Calculated properties

Y3PbC in Pm-3m by r2SCAN => K0 83 GPa